Computed values

DFT (r2SCAN) gives CaPt6Ga4 (P-6m2) a crystallographic density Dx of 13.70 g/cm3, an energy relative to competing phases of -14 meV per atom, a crystal binding energy relative to isolated atoms of 5.13 eV/atom and a total DOS at the Fermi energy of 0.32 per eV per atom.